Calculated properties

monoclinic C₈H₁₂N₆NiO₆ in P2₁/c, No. 14 by r²SCAN+rVV10 -> electron density of states mass 12 m_e, effective density of conduction states at 300 K 1e+21 per cm³, distance to the next conduction band of its spin 0.14 eV, hole mass within layers 44 m_e, hole density of states mass 13 m_e, effective density of valence states at 300 K 1.2e+21 per cm³
NiRu2Ir9 in P4/mmm by r2SCAN meta-GGA -> volume 13.8 Å³ per atom
monoclinic Mg₆PdAg₅ in P2/m, No. 10 by r2SCAN meta-GGA -> nearest neighbours (Mg–Pd) 2.77 Å, nearest neighbours (Mg–Ag) 2.81 Å
KYGeCl6 in P-31c by r²SCAN+rVV10 -> distance to the next valence band 0.00 eV